Simulation summary

DFT-r2SCAN predicts that SrNiRuSn$_2$ in P4/nmm, tetragonal has a density of states within about 0.2 eV of the Fermi energy of 0.606 states/eV per atom. MACE-MPA-0 (machine-learned potential) gives Ti$_2$TaV$_3$C$_4$ in P$\bar{3}$m1, trigonal (P = 16 GPa) an average volume per atom of 10.9 Å3/atom. DFT-r2SCAN gives δ-vanadium oxyphosphate (ε = +2% along [001], all other strain components zero) a lowest optical phonon frequency at Γ (imaginary shown as negative) of 32.03 cm^-1, an average ε$_∞$ of 3.818, a long-wavelength index of refraction (isotropic average) of 1.954 and a birefringence (n$_e$ − n$_o$) of 0.179. DFT-HSE06 gives Li$_2$HgGeS$_2$Se$_2$ in Fmm2, orthorhombic (biaxial ε$_∥$ = +2%, (001) plane) a cell parameter a of 8.113 Å, a b-axis lattice constant of 8.287 Å, a lattice parameter c of 11.07 Å, a density of 4.544 g cm⁻³, an average nearest-neighbor distance of 2.369 Å and a minimum first-shell distance around S of 2.234 Å. DFT-r2SCAN gives C20H14MnO10 in P-1 (remark: doubtful) an orientationally averaged effective hole mass (harmonic average) of 8.220 m_e. PET-OMat-S (machine-learned potential) predicts that LaZn$_3$Al in I4mm, tetragonal has an elastic stiffness coefficient c$_{44}$ of 42.14 GPa, a Poisson's ratio (Voigt–Reuss–Hill average) of 0.280, a polycrystalline P-wave velocity of 4.347 km/s, a transverse acoustic velocity v$_T$ in polycrystalline form of 2.402 km/s and a θ$_D$^el of 292.9 K. DFT-r2SCAN predicts that KAu$_2$P in I$\bar{4}$2d, tetragonal (biaxial ε$_∥$ = +1.5%, (001) plane) (remark: doubtful) has an electron band mass of 0.21 m_e. OFR2 gives MoReIrGe in F$\bar{4}$3m, cubic (in the unit cell of MoMnIrGe) a density of states within about 0.2 eV of the Fermi energy of 0.956 states/eV per atom and a ⟨v$_F$⟩ of 2.930 10⁵ m/s.